## gaseous AlCpMe2, name: (cyclopentadienyl)dimethylaluminium
B2GP-PLYP-D3(BJ)//ωB97X-D3(BJ) results
remark: not checked against measurements; the ion is at best metastable
electron affinity (adiabatic, anion rearranged): 0.02 eV
vertical detachment energy of the rearranged anion: 1.05 eV